Formula, Symmetry, Case, Functional, Average nearest-neighbor distance [Å], Mean distance between the copper site and the 12 closest atoms [Å]
CuPt₅Si, P4/mmm, constrained to the Pt₅AgSi lattice, r²SCAN, 2.561, 2.813